Within TASK, a Si vacancy with added H near the interface of SiO2 on 4H-SiC(11-20) (2.3 Å into the 4H-SiC from interface 1) (remark: one site in one model; the passivant doesn't stay bonded at the defect; the defect moves or rebonds away from this site; its rebonding leaves an atom further out short of a bond; its depth differs with its charge; the same calculation in HSE06 missed its lab check) is found to have a trap energy ET − EV for the +2/+1 transition, with EV of 4H-SiC of 0.23 eV, a trap energy ET − EV for the +1/0 transition, with EV of 4H-SiC of 1.37 eV and a trap energy ET − EV for the 0/-1 transition, with EV of 4H-SiC of 1.69 eV.